Computed values

GaInAg₂Se₂Te₂ (C2) (+2% biaxial strain in the (001) plane) was studied in DFT (r2SCAN), where its lowest zone-center optical phonon frequency (negative if imaginary) equals 23.39 cm⁻¹. WVNbSi₆ (Fmm2) was studied in DFT-PBEsol, where its lowest zone-center optical phonon frequency (negative if imaginary) equals 135.5 cm⁻¹, its electron-phonon coupling constant λ equals 0.227 and its mean free path of electrons at 300 K equals 12.22 nm. Within HISS, PtPd₂Nb (P4/mmm) is found to have a density of states within about 0.2 eV of the Fermi energy of 0.775 states/eV per atom and an average v_F of 3.473 10⁵ m/s. Within PET-OMat-S (machine-learned potential), Zn₃Ag₃PdCo₂Sc₃ (Imm2) is found to have a formation energy of -0.3 eV atom⁻¹. Within hybrid DFT (HSE06), CaReF6 (R-3) (-2% biaxial strain in the (11-20) plane) is found to have a magnetic moment of 0.4 Bohr magnetons per atom. RuTaAs (F-43m) was studied in PBEsol+DMFT, where its computed band gap equals 0.6 eV. H₅NBr₂ (Imm2) (at 2 GPa) was studied in rVV10, where its volume per atom equals 14 Å3/atom. InAlY₂O₆ (P2₁/c) (on the lattice of Sc2AlInO6) was studied in hybrid DFT (HSE06), where its computed minimum direct band gap equals 6.982 eV. Sn₃HfO₈ (C222) was studied in DFT-PBEsol, where its volume per atom equals 14 Å3/atom. Within rVV10, GeIBr₂ (C2/m) is found to have a volume per atom of 37 Å3/atom. Zn₃CdTe₄ (P-4m2) (+1.6% biaxial strain in the (001) plane, other dimensions held) was studied in DFT (r2SCAN), where its ε_s equals 11. PtZr (Pmma) (on the lattice of TiPt) was studied in hybrid DFT (HSE06), where its density of states within about 0.2 eV of the Fermi energy equals 0.505 states/eV per atom and its average v_F equals 6.194 10⁵ m/s.